According to DFT (PBEsol), Ni5Sn (space group Cmmm) has a calculated band gap of 0.0 eV.
According to DFT (PBEsol), neutral V(As) (site 2 of 2) in Ca8As5S (space group I-4) (pure-element reservoirs, 28-atom supercell) has a formation energy of 1.6 eV.
According to MACE-MPA-0 (machine-learned potential), BaSrSn2Zn2Sb4 (space group Cm) has a transverse speed of sound in a polycrystal of 1.689 km/s and an elastic Debye temperature of 179.0 K.
According to rev-vdW-DF2, Ba2Cd (space group I4/mmm) has a density of states within about 0.4 eV of the Fermi level of 0.982 states/eV per atom.
At the DFT (PBEsol) level, Li2TlMnBr6(100) surface (space group P-1) (15.6 Å thick film) shows a largest spin moment on one atom of 3.670 μB.
According to hybrid DFT (HSE06), Ba4PdCuZn2(11-20) surface (space group P-6m2) (11.2 Å thick film) has a density of states within about 0.2 eV of the Fermi level of 0.701 states/eV per atom.
According to DFT (PBEsol), Cd(Ga) in Fe6Ga2B (space group P31m) (1 out of 6) has a density of states within about 0.4 eV of the Fermi level of 0.744 states/eV per atom, a spin polarisation near the Fermi level of -36.51 %, a net spin moment of the cell of 38.85 μB and a largest spin moment on one atom of 2.381 μB.
At the DFT-LDA level, AlB2P2As(100) surface (space group C2) (15.4 Å thick film) shows an electron affinity of 4.6 eV.
At the DFT (PBEsol) level, CoNi4Al5(110) surface (space group C2/m) (7.6 Å thick film) shows a work function of 4.6 eV.
According to DFT (r2SCAN), a (110) film of VFe2Pt3 (about 8 Å thick ({110} on the underlying tetragonal axes), with Mn for the outermost Fe) (remark: doubtful) has a calculated band gap of 0.0 eV.
At the optB88-vdW level, neutral V(S) in Ag2TeS (space group Pc) (pure-element reservoirs, 32-atom supercell) (remark: doubtful: it includes the strain energy of another functional's geometry) shows a formation energy of 0.8 eV.
At the BEEF-vdW level, Nb(W) in Co2WSi2 (space group I4/mmm) (1 out of 5) (remark: doubtful: it includes the strain energy of another functional's geometry) shows a substitution energy of -2.0 eV.
According to hybrid DFT (HSE06), Zn(Cd) in FrCdCl3 (space group Pm-3m) (1 out of 8) (remark: doubtful: it includes the strain energy of another functional's geometry) has a substitution energy of 0.3 eV.
According to PET-MAD-S 1.6 (machine-learned potential), BaMg2PtAu (space group I4mm) has a bulk modulus of 57 GPa.
According to WC, TaRu3 (space group Pm-3m) has a density of states within about 0.4 eV of the Fermi level of 1.121 states/eV per atom.
According to TASK, Re substituting for Ag in chalcopyrite AgInSe2 (space group I-42d) (1 in 10) (remark: doubtful: the moment doesn't fit the electron count, so bands are partly filled on this k-mesh) has a net spin moment of the cell of 1.75 μB and a largest spin moment on one atom of 0.990 μB.
According to hybrid DFT (HSE06), Pd(Ge) in Zr3GeO8 (space group I-42m) (1 out of 4) has a lattice constant a of 5.023 Å, a lattice constant c of 10.44 Å, a mean distance from the doped site to its 4 nearest neighbours of 1.942 Å and a change in volume per atom of 0.693 %.
At the hybrid DFT (HSE06) level, Ni5CuAl4(110) surface (space group P4/mmm) (4.1 Å thick film) (remark: doubtful: it includes the strain energy of another functional's geometry) shows a surface energy of 1.7 J/m².
According to DFT (r2SCAN), a (10-10)-oriented film of ScPtSn (approximately 8 Å thick) has a work function of 4.7 eV.
According to optPBE-vdW, Mn(Ti) (site 1 of 2) in Ti3Pt2PdZn2Al (space group Amm2) (doped with 16.7% manganese) has a density of states within about 0.4 eV of the Fermi level of 0.736 states/eV per atom, a spin polarisation near the Fermi level of 3.55 %, a net spin moment of the cell of 2.336 μB and a largest spin moment on one atom of 3.316 μB.
At the hybrid DFT (HSE06) level, Ti(Ta) in TaNi3 (space group Pm-3n) (1 out of 8) shows a substitution energy of 0.1 eV.
Measurements on bulk NbRh (L1_0, P4/mmm) find a band gap of 0 eV (a metal, no gap). At the DFT-LDA level, NbRh(110) surface (space group P2_1/m) (9.5 Å thick film) shows a calculated band gap of 0.0 eV.
According to HISS, MgBe2N2(10-11) surface (space group P-3m1) (13.6 Å thick film) has a calculated band gap of 4.1 eV.
According to DFT (r2SCAN), Ru2Ni3Si5 (space group Cmmm) has a bulk modulus of 231 GPa.